Simulation summary

Task: estimate the hybrid DFT (HSE06) result for SbCl3F2 (I-4).
Answer: computed Eg^dir 3.42 eV, computed Eg (with SOC) 3.35 eV and computed smallest direct gap including spin–orbit coupling (SOC) 3.40 eV

Q: What does hybrid DFT (HSE06) give for Ac3FeO6 (Cmc21)?
A: The computed Eg^dir is 4.55 eV and the computed Eg (with SOC) is 4.22 eV.

Q: What does r²SCAN+rVV10 give for tetragonal RaAc₂MnS₅ (I4/mcm)?
A: The computed Eg^dir is 2.20 eV and the computed Eg (with SOC) is 1.88 eV.

Task: estimate the hybrid DFT (HSE06) result for trigonal CsMn₂GeCl₈ (P-3).
Answer: computed Eg^dir 1.87 eV

Q: What does hybrid DFT (HSE06) give for K2NaMnCl6 (I4/m)?
A: The computed Eg^dir is 2.00 eV.

Q: What does hybrid DFT (HSE06) give for monoclinic K₃YSc₂Se₆ (C2/m)?
A: The computed Eg^dir is 3.09 eV, the computed Eg (with SOC) is 2.29 eV and the computed smallest direct gap including spin–orbit coupling (SOC) is 3.05 eV.

Task: estimate the hybrid DFT (HSE06) result for C14H12ClNO2 (P-1).
Answer: computed Eg^dir 3.31 eV and computed Eg (with SOC) 3.29 eV

Q: What does hybrid DFT (HSE06) give for Ta3SeCl7 (P3m1)?
A: The computed Eg^dir is 1.64 eV, the computed Eg (with SOC) is 1.65 eV and the computed smallest direct gap including spin–orbit coupling (SOC) is 1.65 eV.